Computed values

When a defect pair of a Ge-site vacancy and P at the Ge position in alpha-quartz GeO$_{2}$ is calculated with HSE06 (remark: P_Ge–v_Ge(-3) may not be converged; P_Ge–v_Ge can rearrange into a lower defect), the net spin moment (charge -3) is 0 μB.